rev-vdW-DF2 run on OH-terminated α-cristobalite SiO₂(101) with 4.9 single Si-OH groups per nm², band of the C-H stretch of CH2 bonded to two C (the higher in wavenumber of 2 such; one mode per cell) at the reacting site after the step Ru(chd)(CO)3 → Ru(chd)(CO)2* + CO (chd = 1,3-cyclohexadiene), 1.6 nm² supercell (remark: such values missed their lab check in r2SCAN+rVV10; the product may have lower forms) finished: harmonic wavenumber = 2962 cm-1